First-principles data

Tl2InWO3F3 (R3)
functional: r2SCANh
remark: doubtful: it includes the strain energy of another functional's geometry
energy of mixing from Tl3WO3F3 and In3WO3F3 in the R3 structure: -2.802 meV/atom

orthorhombic YRh₂Bi₂ intermetallic (Pmmn), (010) surface, slab thickness = 4.7 Å
functional: PET-MAD-S 1.6 (machine-learned potential)
surface energy: 0.70 J/m2

La3Cu4Al4 (I-43m)
functional: PET-OMat-S (machine-learned potential)
volume: 20.6 Å³/atom

SnGe11 (P-4m2), neutral Ge vacancy (site 1 of 6), 24-atom cell
functional: HSE06
calculated gap between filled and empty levels: 0.000 eV

tetragonal Pt₂CuZn intermetallic (P4/mmm), neutral Pt vacancy defect, relative to the pure elements, supercell of 32 atoms
functional: vdW-DF-cx
remark: doubtful: it includes the strain energy of another functional's geometry
formation energy: 2.07 eV

monoclinic Cu₂NiO₅Si (C2/m)
functional: r2SCAN+rVV10
largest spin moment on one atom: 1.699 μB

tetragonal CaPd₁₂Sn₃ intermetallic (P4/mmm)
functional: rev-vdW-DF2
remark: doubtful: it includes the strain energy of another functional's geometry
formation energy: -0.51 eV/atom

stibnite Sb2S3 (Pnma), sheet, 2 layers
functional: HSE06@PBE
electron affinity: 3.90 eV

orthorhombic InO₄V, Zn-for-vanadium substitution, substituted fraction x = 1/6
functional: HSE06
substitution energy: 10.43 eV

AcCuF6 (R-3m), (11-20) surface, 3.6 Å film
functional: PBEsol
surface energy: 0.40 J/m2

RuPt (P4/nmm)
functional: r2SCAN
density of states within about 0.4 eV of the Fermi level: 0.870 states/eV per atom

tetragonal RuAl₂ intermetallic (I4/mmm), Sb-for-Al substitution, substituted fraction x = 1/32
functional: vdW-DF-cx
remark: doubtful: it includes the strain energy of another functional's geometry
substitution energy: 2.05 eV

CsCl-type RuV, Ca-for-vanadium substitution, 25% Ca substitution
functional: MS2
density of states within about 0.4 eV of the Fermi level: 0.899 states/eV per atom

cubic magnesium oxide MgO₂ (Pa3̄), Pt-for-Mg substitution, 6.25% Pt substitution
functional: TASK
remark: doubtful: the cell's symmetry or starting geometry may have kept it from a lower structure
net spin moment of the cell: 1.994 μB
largest spin moment on one atom: 1.368 μB

monoclinic Ag₂Cr₂S₆Si (C2/m), Br-for-S substitution (3-fold site), substituted fraction x = 1/18
functional: r2SCAN
remark: not the ground state
lattice constant a: 6.048 Å
lattice constant b: 10.39 Å
lattice constant c: 7.186 Å
mean distance from the doped site to its 3 nearest neighbours: 2.713 Å
change in volume per atom: 0.590 %

monoclinic Ag₇AlAuGeSb (Cm)
functional: HSE12s
volume: 18.2 Å³/atom